Simulation summary

Compound	Space group	System	Theory	Remark	Result
ZnSnPBi	I212121	-	MACE-MPA-0+D3(BJ) (machine-learned potential)	doubtful: it relaxed to a cell whose proportions differ from the given one's by over 8%; without LO-TO splitting	highest-frequency Γ mode without LO–TO splitting 323 cm-1
ZrS2	-	sheet, +1.2% uniaxial strain in its plane, at right angles to a shortest lattice vector	PBEsol	-	ΔE vs. the undeformed cell 1.217 meV atom⁻¹; uniaxial stress (tension positive) 0.895 N/m
SnBi	I-4m2, #119	-	PBE	-	lowest optical-branch frequency at the BZ center (negative for an imaginary mode) 39.15 cm-1
calcite-type FeBO3	R-3c	-	PBEsol	-	E<sub>form</sub> -1.9 eV/atom
Janus SnSSe	P3m1	+1.5% biaxial strain in the (0001) plane, other dimensions held	PET-MAD-S 1.6+D3(BJ) (machine-learned potential)	without LO-TO splitting	highest-frequency Γ mode without LO–TO splitting 313 cm-1
YAlO<sub>3</sub>	R-3c, #167	+1% (0001) biaxial strain, out-of-plane dimension fixed	HSE06@PBE	-	calculated electronic band gap 7.0 eV
ZrMoN<sub>2</sub>	P-3m1, #164	-	PBEsol	-	cell parameter a 2.936 Å; unit cell dimension c 5.808 Å; crystallographic density D<sub>x</sub> 8.244 g cm⁻³; mean nearest-neighbour (NN) spacing 2.206 Å; minimum distance from Mo to its nearest neighbors 2.179 Å; largest Mo–ligand distance in the first coordination shell 2.179 Å
GeSi<sub>2</sub>O<sub>6</sub>	C2, #5	+1.5% (100) biaxial strain, out-of-plane dimension fixed	r2SCAN	doubtful	directional harmonic mean hole mass ⟨1/m<sub>h</sub>*⟩⁻¹ 3.687 mₑ
MoAg	Cmmm, #65	-1% equibiaxial strain in (100)	MACE-MPA-0 (machine-learned potential)	-	lowest optical-branch frequency at the BZ center (negative for an imaginary mode) 87.60 cm-1
KLaSn<sub>2</sub>Se<sub>6</sub>	P4/mmm, #123	-	r2SCAN	doubtful	D(E) averaged from about 0.2 eV below to about 0.2 eV above E<sub>F</sub> 0.250 states/eV per atom
SnSb	P4/mmm, #123	uniaxial ε_[110] = +1.5%, ε<sub>⊥</sub> = 0	PET-OMAD-S (machine-learned potential)	-	lowest optical-branch frequency at the BZ center (negative for an imaginary mode) 31.25 cm-1
cubic antiperovskite Ca<sub>3</sub>SbN	-	uniaxial ε_[110] = +2%, ε<sub>⊥</sub> = 0	HSE06@PBE	-	calculated minimum direct band gap 1.316 eV